First-principles data

intermetallic BaMg₅Pt₂ (100) surface (space group #71), 10.8 Å thin film by r²SCAN+SOC -> work function 3.30 eV